| formula | symmetry | theory | spread of O 1s binding energies across sites (HSE06) [eV] |
|---|---|---|---|
| Rb2CeO3 | C2/m, monoclinic | HSE06, with a core hole | 0.01 |